| Crystal | Space group | Theory | Bulk modulus [GPa] |
|---|---|---|---|
| TlZnLi5 | #160 | r2SCAN meta-GGA | 27 |
| SnDyO3Cl | #12 | r²SCAN+rVV10 | 96 |
| AlInCu2Te4 | #82 | r²SCAN+rVV10 | 55 |
| Ga5As3Te3 | #8 | r²SCAN+rVV10 | 52 |
| GaZnSr3 | #63 | r²SCAN+rVV10 | 24 |
| PdGeTe4 | P2/m | r²SCAN+rVV10 | 65 |
| TbAgRb2Cl6 | #225 | r²SCAN+rVV10 | 32 |
| Pd7B3 | #186 | r2SCAN meta-GGA | 188 |
| Hf5Ge3 | #193 | DFT (PBEsol) | 143 |
| SnZrDy | #129 | r2SCAN meta-GGA | 79 |
| W2Y5O12 | #12 | r²SCAN+U | 173 |
| pentaniobium trisilicide | #140 | r2SCAN meta-GGA | 205 |
| Y3AsSe2 | #71 | r2SCAN meta-GGA | 82 |
| CuNi4Co2 | #166 | DFT (PBEsol) | 225 |
| DyNi6Si4 | P-6m2 | r2SCAN meta-GGA | 188 |
| BiCdNa | #62 | r²SCAN+rVV10 | 32 |
| BiLi3S3 | #162 | r2SCAN meta-GGA | 44 |
| Gd4Te7 | #3 | r²SCAN+rVV10 | 58 |
| Zn2Pd2Sr | #139 | r2SCAN meta-GGA | 79 |
| Mg14ZnBi | P-6m2 | r2SCAN meta-GGA | 42 |
| CsAgO | I4/mmm | r2SCAN meta-GGA | 25 |
| LaCa3Te4 | #221 | r2SCAN meta-GGA | 45 |
| huntite-type yttrium gallium borate | - | r2SCAN meta-GGA | 196 |
| CeAgPO | R-3m | r²SCAN+rVV10 | 117 |
| thulium oxyiodide | #129 | r²SCAN+D4 | 35 |
| AlPd5P | #123 | r2SCAN meta-GGA | 185 |
| ZrPdGe | Pnma | r2SCAN meta-GGA | 161 |
| Ca5Si2N6 | C2/m | r2SCAN meta-GGA | 104 |
| Zr5ScN6 | #12 | r2SCAN meta-GGA | 256 |
| GaGdCl | #166 | r²SCAN+rVV10 | 38 |
| Dy3Mg8 | R-3m | r²SCAN+rVV10 | 43 |
| SnCoZr | #189 | r2SCAN meta-GGA | 141 |